monoclinic hafnia (space group P2₁/c), Se dopant on an O site, O site with 3 Hf ligands, mean bond length 2.08 Å, net spin moment 0 μB when the charge is +2 and 1 μB when it is +1 / DD-r2SCAN (remark: it has rearranged away from the named sites; a lower electronic state was found; one charge is never the lowest (negative U); the host also self-traps holes; such values missed their lab check) / vertical photoluminescence energy for hole capture at charge +1: 0.86 eV / vertical photoionization energy for hole emission from charge state +2: 5.07 eV